Calculated properties

DFT-PBEsol gives the (10-11) surface of PdPt2Sb2 (R-3m) (10.3 Å film) a work function φ of 4.77 eV.